First-principles data

C1 Mo1 [Cmcm], in the MoB lattice
functional: r2SCAN
mean distance to the nearest neighbour: 2.023 Å
mean distance from the C site to its 2 nearest neighbours: 2.114 Å

Al3 Sc2 Zr3 [Amm2], in the Lu2Zr3Al3 lattice
functional: PBE
mean distance to the nearest neighbour: 3.036 Å
mean distance from the Sc site to its 12 nearest neighbours: 3.151 Å

ZrTiSi2 [Pmn21], -4.5% biaxial strain in the (001) plane, other dimensions held
functional: PBE
mean distance to the nearest neighbour: 2.461 Å
shortest distance from Si to its first shell of neighbours: 2.362 Å
longest distance from Si to its first shell of neighbours: 2.875 Å

Ge1 O8 Ti3 [P3m1], +2% biaxial strain parallel to (11-20), zero out-of-plane strain
functional: PBEsol
mean distance to the nearest neighbour: 1.806 Å
shortest distance from O to its first shell of neighbours: 1.778 Å
longest distance from O to its first shell of neighbours: 1.839 Å